With HSE06 on r²SCAN+rVV10 geometries, we obtain for antipolar orthorhombic (Pbca) ZrO2 with Cr on 12.5% of the cation sites and compensating vacancies on 3.12% of the O sites (stress-free, one quasi-random Zr28Cr4O62 cell) (remark: not checked against measurements) a relative energy with respect to the ferroelectric Pca2_1 phase of 5.7 meV per formula unit.
Calculations on tetragonal (P42/nmc) HfO2 with Ce on 37.5% of the cation sites (stress-free, one quasi-random Hf20Ce12O64 cell) with HSE06 on r²SCAN+rVV10 geometries (remark: the same calculation in r2SCAN+rVV10 missed its lab check; the polar phase is strongly distorted; the tetragonal cell is distorted, and is tetragonal only on average) yield a relative energy with respect to the ferroelectric Pca2_1 phase of -6.5 meV per formula unit.
Calculations on ZrO2:Sr (tetragonal P42/nmc, 6.25 cat.% Sr, compensating V_O at 3.12% of O sites, dopants sequentially filling adjacent cation planes ⊥ polar-phase c axis) (unstrained Zr30Sr2O62 supercell) with GGA-PBEsol (remark: the same calculation in r2SCAN+rVV10 missed its lab check; the tetragonal cell is distorted, and is tetragonal only on average) yield a relative energy with respect to the ferroelectric Pca2_1 phase of -17.0 meV per formula unit.
With r²SCAN+rVV10, we obtain for tetragonal (P42/nmc) ZrO2 with Al on 12.5% of the cation sites and Ta on 12.5% of the cation sites (stress-free, one quasi-random Zr24Al4Ta4O64 cell) (remark: this method missed its lab check; the tetragonal cell is distorted, and is tetragonal only on average) a relative energy with respect to the ferroelectric Pca2_1 phase of -22.7 meV per formula unit.
With r²SCAN, we obtain for the tetragonal polymorph of Hf0.5Zr0.5O2 (P42/nmc) with 12.5% of its cation sites taken by Ga and 12.5% by Ta (0 GPa, Hf12Zr12Ga4Ta4O64 quasirandom supercell, single configuration) (remark: the same calculation in r2SCAN+rVV10 missed its lab check; the tetragonal cell has distorted in this method) a relative energy with respect to the ferroelectric Pca2_1 phase of -14.0 meV per formula unit.
Calculations on t-phase HfO2 (space group P42/nmc) with 25 cation% Sn (0 GPa, Hf24Sn8O64 quasirandom supercell, single configuration) with HSE06 on r²SCAN+rVV10 geometries (remark: the same calculation in r2SCAN+rVV10 missed its lab check; the tetragonal cell is distorted, and is tetragonal only on average) yield a relative energy with respect to the ferroelectric Pca2_1 phase of 24.3 meV per formula unit.
With GGA-PBEsol, we obtain for tetragonal (P42/nmc) ZrO2 with Sc on 6.25% of the cation sites and Ta on 6.25% of the cation sites (stress-free, one quasi-random Zr28Sc2Ta2O64 cell) (remark: the same calculation in r2SCAN+rVV10 missed its lab check) a relative energy with respect to the ferroelectric Pca2_1 phase of 32.7 meV per formula unit.
Calculations on antipolar Pbca Hf0.5Zr0.5O2 with a cation-site Ge fraction of 6.25% and an uncompensated O-site vacancy fraction of 1.56% (0 GPa, Hf15Zr15Ge2O63 quasirandom supercell, single configuration) with LDA (remark: not checked against measurements) yield a relative energy with respect to the ferroelectric Pca2_1 phase of -11.8 meV per formula unit.
Calculations on Hf0.25Zr0.75O2 in the antipolar orthorhombic phase, space group Pbca (No. 61) (0 GPa, Zr24Hf8O64 quasirandom supercell, single configuration) with LDA (remark: not checked against measurements) yield a relative energy with respect to the ferroelectric Pca2_1 phase of -14.5 meV per formula unit.
Calculations on Nd-doped antipolar orthorhombic Pbca ZrO2 with 12.5% Nd on the cation sites and 3.12% charge-compensating O vacancies on the O sites (0 GPa, Zr28Nd4O62 quasirandom supercell, single configuration) with r²SCAN+rVV10 (remark: not checked against measurements; the polar phase is strongly distorted) yield a relative energy with respect to the ferroelectric Pca2_1 phase of 4.0 meV per formula unit.
With LDA, we obtain for the tetragonal (P42/nmc) phase of ZrO2 doped with Sr on 6.25% of cation sites, with 3.12% of the O sites vacant for charge compensation (0 GPa, Zr30Sr2O62 quasirandom supercell, single configuration) (remark: the same calculation in r2SCAN+rVV10 missed its lab check) a relative energy with respect to the ferroelectric Pca2_1 phase of -34.1 meV per formula unit.
With LDA, we obtain for antipolar Pbca Hf0.5Zr0.5O2 with cation-site fractions of 6.25% W and 3.12% compensating vacancies (0 GPa, Zr15Hf14W2O64 quasirandom supercell, single configuration) (remark: not checked against measurements) a relative energy with respect to the ferroelectric Pca2_1 phase of -2.4 meV per formula unit.
With HSE06 on r²SCAN+rVV10 geometries, we obtain for antipolar orthorhombic (Pbca) ZrO2 with Be on 3.12% of the cation sites and compensating vacancies on 1.56% of the O sites (stress-free, one quasi-random Zr31BeO63 cell) (remark: not checked against measurements) a relative energy with respect to the ferroelectric Pca2_1 phase of -3.7 meV per formula unit.
Calculations on the tetragonal (P42/nmc) phase of Hf0.5Zr0.5O2 doped with Co on 3.12% of cation sites, with 1.56% of the O sites vacant for charge compensation (0 GPa, Zr16Hf15CoO63 quasirandom supercell, single configuration) with HSE06 on r²SCAN+rVV10 geometries (remark: the same calculation in r2SCAN+rVV10 missed its lab check) yield a relative energy with respect to the ferroelectric Pca2_1 phase of 38.3 meV per formula unit.
With LDA, we obtain for orthorhombic HfO2 (Pbcn, nonpolar) doped with 3.12 cation% Al and 1.56 anion% F (0 GPa, Hf31AlO63F quasirandom supercell, single configuration) (remark: not checked against measurements) a relative energy with respect to the ferroelectric Pca2_1 phase of 106.8 meV per formula unit.
Calculations on antipolar orthorhombic (Pbca) HfO2 with Co on 9.38% of the cation sites and compensating vacancies on 4.69% of the O sites (stress-free, one quasi-random Hf29Co3O61 cell) with HSE06 on r²SCAN+rVV10 geometries (remark: not checked against measurements) yield a relative energy with respect to the ferroelectric Pca2_1 phase of -9.4 meV per formula unit.
Calculations on tetragonal (P42/nmc) ZrO2 with Ga on 6.25% of the cation sites and Nb on 6.25% of the cation sites (stress-free, one quasi-random Zr28Ga2Nb2O64 cell) with r²SCAN+rVV10 (remark: this method missed its lab check) yield a relative energy with respect to the ferroelectric Pca2_1 phase of -0.6 meV per formula unit.
Calculations on tetragonal (P42/nmc) Hf0.5Zr0.5O2 with Gd on 3.12% of the cation sites, Ga on 3.12% of the cation sites and compensating vacancies on 1.56% of the O sites (stress-free, one quasi-random Hf15Zr15GdGaO63 cell) with LDA (remark: the same calculation in r2SCAN+rVV10 missed its lab check) yield a relative energy with respect to the ferroelectric Pca2_1 phase of 2.9 meV per formula unit.
Calculations on antipolar orthorhombic (Pbca) ZrO2 with Sn on 6.25% of the cation sites and uncompensated vacancies on 1.56% of the O sites (stress-free, one quasi-random Zr30Sn2O63 cell) with r²SCAN+rVV10 (remark: not checked against measurements) yield a relative energy with respect to the ferroelectric Pca2_1 phase of -7.8 meV per formula unit.
With r²SCAN+rVV10, we obtain for ZrO2 + 6.25 at.% Te (cation basis), orthorhombic Pbca, antipolar (0 GPa, Zr30Te2O64 quasirandom supercell, single configuration) (remark: not checked against measurements) a relative energy with respect to the ferroelectric Pca2_1 phase of -2.0 meV per formula unit.
Calculations on gallium–scandium co-doped tetragonal ZrO2 (P42/nmc), on 6.25% and 6.25% of cation sites respectively, with 3.12% of O sites vacant as compensation (0 GPa, Zr28Ga2Sc2O62 quasirandom supercell, single configuration) with r²SCAN+rVV10 (remark: this method missed its lab check; the polar phase is strongly distorted) yield a relative energy with respect to the ferroelectric Pca2_1 phase of -33.5 meV per formula unit.
Calculations on (In, Ta) co-doped monoclinic Hf0.5Zr0.5O2 (P21/c) with 12.5% In and 12.5% Ta on the cation sites (0 GPa, Hf12Zr12In4Ta4O64 quasirandom supercell, single configuration) with r²SCAN (remark: not checked against measurements) yield a relative energy with respect to the ferroelectric Pca2_1 phase of -43.5 meV per formula unit.
Calculations on tetragonal (P42/nmc) ZrO2 with In on 12.5% of the cation sites and Ta on 12.5% of the cation sites (stress-free, one quasi-random Zr24In4Ta4O64 cell) with r²SCAN (remark: the same calculation in r2SCAN+rVV10 missed its lab check; the tetragonal cell has distorted in this method) yield a relative energy with respect to the ferroelectric Pca2_1 phase of 22.9 meV per formula unit.
With LDA, we obtain for tetragonal (P42/nmc) ZrO2 with Y on 6.25% of the cation sites, compensating vacancies on 1.56% of the O sites and uncompensated vacancies on 3.12% of the O sites (stress-free, one quasi-random Zr30Y2O61 cell) (remark: the same calculation in r2SCAN+rVV10 missed its lab check) a relative energy with respect to the ferroelectric Pca2_1 phase of -32.8 meV per formula unit.